Computed values

Formula	Space group	Method	Remark	Formation energy referenced to the P3m1 phases of CuNiAgIn₂ and CuNiAuIn₂ [meV atom⁻¹]
Cu₂Ni₂AgAuIn₄	Cm	SCAN+rVV10	doubtful: it includes the strain energy of another functional's geometry	1.185